Calculated properties

Compound	Space group	Theory	Result
monoclinic InSe2	C2/m	r²SCAN+rVV10	elongation of the equilibrium crystal shape 1.23; flatness of the Wulff construction 2.68; Wulff area fraction of the main facet family 57 %; area-weighted mean surface energy from the Wulff construction 0.27 J/m²; formation energy of a 5-nanometer particle -0.441 eV atom⁻¹; ECS sphericity 0.73
triclinic Nb16Ca6TlRbO32	P1	r²SCAN	elongation of the equilibrium crystal shape 1.04; flatness of the Wulff construction 4.5
monoclinic InRbAs	P2_1/c	r²SCAN+rVV10	elongation of the equilibrium crystal shape 1.43; flatness of the Wulff construction 1.54; Wulff area fraction of the main facet family 43 %; area-weighted mean surface energy from the Wulff construction 0.30 J/m²; formation energy of a 5-nanometer particle -0.398 eV atom⁻¹; ECS sphericity 0.83
rhombohedral Sn2NaSb2	R-3m	r²SCAN+rVV10	elongation of the equilibrium crystal shape 1; flatness of the Wulff construction 1.12; Wulff area fraction of the main facet family 36 %; area-weighted mean surface energy from the Wulff construction 0.47 J/m²; formation energy of a 5-nanometer particle -0.068 eV atom⁻¹; ECS sphericity 0.94
SrHfAs2	R-3m	r²SCAN+rVV10	elongation of the equilibrium crystal shape 1.07; flatness of the Wulff construction 1; Wulff area fraction of the main facet family 100 %; area-weighted mean surface energy from the Wulff construction 0.74 J/m²; formation energy of a 5-nanometer particle -1.173 eV atom⁻¹; ECS sphericity 0.81
ZnBeGe2N4	I-4	r²SCAN	elongation of the equilibrium crystal shape 1.05; flatness of the Wulff construction 1; Wulff area fraction of the main facet family 62 %; area-weighted mean surface energy from the Wulff construction 2.14 J/m²; formation energy of a 5-nanometer particle -0.333 eV atom⁻¹; ECS sphericity 0.92
tetragonal Co9Ge4B2	I-42m	r²SCAN	elongation of the equilibrium crystal shape 1.05; flatness of the Wulff construction 1; Wulff area fraction of the main facet family 33 %; area-weighted mean surface energy from the Wulff construction 1.76 J/m²; formation energy of a 5-nanometer particle 0.043 eV atom⁻¹; ECS sphericity 0.94
orthorhombic ZrSeS	Imma	r²SCAN+rVV10	elongation of the equilibrium crystal shape 1.03; flatness of the Wulff construction 1.01; Wulff area fraction of the main facet family 42 %; area-weighted mean surface energy from the Wulff construction 0.70 J/m²; formation energy of a 5-nanometer particle -1.530 eV atom⁻¹; ECS sphericity 0.90
hexagonal NiSrO3	P6_3/mmc	r²SCAN+U	elongation of the equilibrium crystal shape 2.45; flatness of the Wulff construction 1; Wulff area fraction of the main facet family 71 %; area-weighted mean surface energy from the Wulff construction 0.93 J/m²; formation energy of a 5-nanometer particle -1.755 eV atom⁻¹; ECS sphericity 0.84
hexagonal Zn4CuNdSr3Na2Si5	P6_3mc	r²SCAN+rVV10	elongation of the equilibrium crystal shape 1; flatness of the Wulff construction 4.04; Wulff area fraction of the main facet family 68 %; area-weighted mean surface energy from the Wulff construction 0.54 J/m²; formation energy of a 5-nanometer particle -0.302 eV atom⁻¹; ECS sphericity 0.67
monoclinic KC3ON4H	P2_1/c	r²SCAN	elongation of the equilibrium crystal shape 3.16; flatness of the Wulff construction 2.34; Wulff area fraction of the main facet family 48 %; area-weighted mean surface energy from the Wulff construction 0.25 J/m²; formation energy of a 5-nanometer particle -0.431 eV atom⁻¹
orthorhombic Ti2Lu2O5Se2	Cmmm	r²SCAN	elongation of the equilibrium crystal shape 1; Wulff area fraction of the main facet family 95 %
monoclinic Zr6CN5	C2/m	r²SCAN	elongation of the equilibrium crystal shape 1; flatness of the Wulff construction 1; area-weighted mean surface energy from the Wulff construction 1.63 J/m²; formation energy of a 5-nanometer particle -1.627 eV atom⁻¹; ECS sphericity 0.81
monoclinic Ba7Hf4O17	C2/c	r²SCAN+rVV10	elongation of the equilibrium crystal shape 1.01; flatness of the Wulff construction 2.33
NaBa2La5Zn16Al8	P4/mmm	r²SCAN+rVV10	elongation of the equilibrium crystal shape 1; flatness of the Wulff construction 3.81; Wulff area fraction of the main facet family 65 %; area-weighted mean surface energy from the Wulff construction 0.59 J/m²; formation energy of a 5-nanometer particle -0.255 eV atom⁻¹; ECS sphericity 0.69
hexagonal Sn2Hf5B8	P-6m2	r²SCAN	elongation of the equilibrium crystal shape 1; Wulff area fraction of the main facet family 75 %; area-weighted mean surface energy from the Wulff construction 0.97 J/m²